Computed values

Task: estimate the Boltzmann equation in PET-MAD, on a structure that the potential relaxed and DFT didn't result for Ca2BN in C2/m (temperature: 300) (remark: without scattering by electrons; metallic, and in good metals electrons carry most of the heat; the lattice part leaves out scattering by electrons, so may be too high).
Answer: lattice thermal conductivity κb at 300 K from BTE calculations with an ML potential 8.70 W/(m·K) and c-axis phonon thermal conductivity κph at T = 300 K (Boltzmann transport equation, MLFF) 4.83 W/(m·K)

Task: estimate the Boltzmann equation in PET-OMat, on a structure that the potential relaxed and DFT didn't result for LaCu7O12 in Im-3 (temperature: 300) (remark: without scattering by spins).
Answer: lattice thermal conductivity κb at 300 K from BTE calculations with an ML potential 9.41 W/(m·K) and c-axis phonon thermal conductivity κph at T = 300 K (Boltzmann transport equation, MLFF) 9.41 W/(m·K)

Task: estimate the Boltzmann equation in PET-OMat, on a structure that the potential relaxed and DFT didn't result for Ni4O8Sr in R-3m, no. 166 (temperature: 300) (remark: without scattering by spins).
Answer: lattice thermal conductivity κb at 300 K from BTE calculations with an ML potential 7.30 W/(m·K) and c-axis phonon thermal conductivity κph at T = 300 K (Boltzmann transport equation, MLFF) 3.82 W/(m·K)

Task: estimate the Boltzmann equation in PET-OMat, on a structure that the potential relaxed and DFT didn't result for EuY2O4 in Fd-3m (temperature: 300, grain: 20) (remark: without scattering by spins).
Answer: lattice thermal conductivity κb at 300 K from BTE calculations with an ML potential 8.13 W/(m·K), c-axis phonon thermal conductivity κph at T = 300 K (Boltzmann transport equation, MLFF) 8.13 W/(m·K) and mean LTC in 20 nm grains at 300 K from Boltzmann transport calculations using a machine-learned force field 3.14 W/(m·K)

Q: What does Boltzmann equation in PET-MAD, on a structure that the potential relaxed and DFT didn't give for As4GeHgIn2 in I-42m, no. 121 (temperature: 300, grain: 20) (remark: without scattering by electrons; metallic, and in good metals electrons carry most of the heat; the lattice part leaves out scattering by electrons, so may be too high)?
A: The lattice thermal conductivity κb at 300 K from BTE calculations with an ML potential is 5.69 W/(m·K), the c-axis phonon thermal conductivity κph at T = 300 K (Boltzmann transport equation, MLFF) is 5.28 W/(m·K) and the mean LTC in 20 nm grains at 300 K from Boltzmann transport calculations using a machine-learned force field is 1.42 W/(m·K).

Task: estimate the Boltzmann equation in PET-MAD, on a structure that the potential relaxed and DFT didn't result for NSY2 in R-3m, no. 166 (temperature: 300) (remark: without scattering by electrons; metallic, and in good metals electrons carry most of the heat; the lattice part leaves out scattering by electrons, so may be too high).
Answer: lattice thermal conductivity κb at 300 K from BTE calculations with an ML potential 13.85 W/(m·K) and c-axis phonon thermal conductivity κph at T = 300 K (Boltzmann transport equation, MLFF) 12.09 W/(m·K)

Q: What does Boltzmann equation in PET-OMat, on a structure that the potential relaxed and DFT didn't give for Dy2MnPdO6 in P21/c (temperature: 300) (remark: without scattering by spins)?
A: The lattice thermal conductivity κb at 300 K from BTE calculations with an ML potential is 2.57 W/(m·K) and the c-axis phonon thermal conductivity κph at T = 300 K (Boltzmann transport equation, MLFF) is 2.15 W/(m·K).

Q: What does Boltzmann equation in PET-MAD, on a structure that the potential relaxed and DFT didn't give for AsSc3Te3 in P21/m, no. 11 (temperature: 300, grain: 20) (remark: without scattering by electrons)?
A: The lattice thermal conductivity κb at 300 K from BTE calculations with an ML potential is 5.17 W/(m·K), the c-axis phonon thermal conductivity κph at T = 300 K (Boltzmann transport equation, MLFF) is 3.28 W/(m·K) and the mean LTC in 20 nm grains at 300 K from Boltzmann transport calculations using a machine-learned force field is 1.43 W/(m·K).

Q: What does Boltzmann equation in PET-OMat, on a structure that the potential relaxed and DFT didn't give for Ba5O12Pa3 in P-62m, no. 189 (temperature: 300, grain: 20) (remark: without scattering by electrons or spins; metallic, and in good metals electrons carry most of the heat; the lattice part leaves out scattering by electrons, so may be too high)?
A: The lattice thermal conductivity κb at 300 K from BTE calculations with an ML potential is 1.63 W/(m·K), the c-axis phonon thermal conductivity κph at T = 300 K (Boltzmann transport equation, MLFF) is 4.57 W/(m·K) and the mean LTC in 20 nm grains at 300 K from Boltzmann transport calculations using a machine-learned force field is 1.52 W/(m·K).

Task: estimate the Boltzmann equation in PET-OMat, on a structure that the potential relaxed and DFT didn't result for Al3CrMg2S8 in R-3m, no. 166 (temperature: 300) (remark: without scattering by spins).
Answer: lattice thermal conductivity κb at 300 K from BTE calculations with an ML potential 9.26 W/(m·K) and c-axis phonon thermal conductivity κph at T = 300 K (Boltzmann transport equation, MLFF) 12.44 W/(m·K)

Q: What does Boltzmann equation in PET-MAD, on a structure that the potential relaxed and DFT didn't give for AgIn2AsSe2 in I-4m2 (temperature: 300) (remark: without scattering by electrons)?
A: The lattice thermal conductivity κb at 300 K from BTE calculations with an ML potential is 1.64 W/(m·K) and the c-axis phonon thermal conductivity κph at T = 300 K (Boltzmann transport equation, MLFF) is 0.83 W/(m·K).

Q: What does Boltzmann equation in PET-OMat, on a structure that the potential relaxed and DFT didn't give for MgO10V4 in P-1, no. 2 (temperature: 300) (remark: without scattering by spins)?
A: The lattice thermal conductivity κb at 300 K from BTE calculations with an ML potential is 6.92 W/(m·K) and the c-axis phonon thermal conductivity κph at T = 300 K (Boltzmann transport equation, MLFF) is 6.36 W/(m·K).

Task: estimate the Boltzmann equation in PET-MAD, on a structure that the potential relaxed and DFT didn't result for In2SnTe in I-42d (temperature: 300, grain: 20) (remark: without scattering by electrons).
Answer: lattice thermal conductivity κb at 300 K from BTE calculations with an ML potential 5.47 W/(m·K), c-axis phonon thermal conductivity κph at T = 300 K (Boltzmann transport equation, MLFF) 5.44 W/(m·K) and mean LTC in 20 nm grains at 300 K from Boltzmann transport calculations using a machine-learned force field 1.26 W/(m·K)

Q: What does Boltzmann equation in PET-MAD, on a structure that the potential relaxed and DFT didn't give for OV8 in P42/mnm, no. 136 (temperature: 300) (remark: without scattering by electrons; metallic, and in good metals electrons carry most of the heat; the lattice part leaves out scattering by electrons, so may be too high)?
A: The lattice thermal conductivity κb at 300 K from BTE calculations with an ML potential is 20.87 W/(m·K) and the c-axis phonon thermal conductivity κph at T = 300 K (Boltzmann transport equation, MLFF) is 32.23 W/(m·K).

Q: What does Boltzmann equation in PET-MAD, on a structure that the potential relaxed and DFT didn't give for BaNb4O10 in P1, no. 1 (temperature: 300) (remark: without scattering by electrons)?
A: The lattice thermal conductivity κb at 300 K from BTE calculations with an ML potential is 5.95 W/(m·K) and the c-axis phonon thermal conductivity κph at T = 300 K (Boltzmann transport equation, MLFF) is 2.17 W/(m·K).

Task: estimate the Boltzmann equation in PET-OMat, on a structure that the potential relaxed and DFT didn't result for Mg2AlCr3S8 in R-3m (temperature: 300) (remark: without scattering by spins).
Answer: lattice thermal conductivity κb at 300 K from BTE calculations with an ML potential 13.50 W/(m·K) and c-axis phonon thermal conductivity κph at T = 300 K (Boltzmann transport equation, MLFF) 13.56 W/(m·K)

Task: estimate the Boltzmann equation in PET-OMat, on a structure that the potential relaxed and DFT didn't result for alpha-MnMoO4 (temperature: 300) (remark: without scattering by spins).
Answer: lattice thermal conductivity κb at 300 K from BTE calculations with an ML potential 1.25 W/(m·K) and c-axis phonon thermal conductivity κph at T = 300 K (Boltzmann transport equation, MLFF) 1.48 W/(m·K)

Q: What does Boltzmann equation in PET-OMat, on a structure that the potential relaxed and DFT didn't give for Mn3O6Te in R-3, no. 148 (temperature: 300, grain: 20) (remark: without scattering by spins)?
A: The lattice thermal conductivity κb at 300 K from BTE calculations with an ML potential is 3.87 W/(m·K), the c-axis phonon thermal conductivity κph at T = 300 K (Boltzmann transport equation, MLFF) is 3.73 W/(m·K) and the mean LTC in 20 nm grains at 300 K from Boltzmann transport calculations using a machine-learned force field is 1.96 W/(m·K).

Q: What does Boltzmann equation in PET-OMat, on a structure that the potential relaxed and DFT didn't give for In2O5V in Pna21, no. 33 (temperature: 300, grain: 50) (remark: without scattering by spins)?
A: The lattice thermal conductivity κb at 300 K from BTE calculations with an ML potential is 4.95 W/(m·K), the c-axis phonon thermal conductivity κph at T = 300 K (Boltzmann transport equation, MLFF) is 4.13 W/(m·K) and the mean LTC in 50 nm grains at 300 K from Boltzmann transport calculations using a machine-learned force field is 2.78 W/(m·K).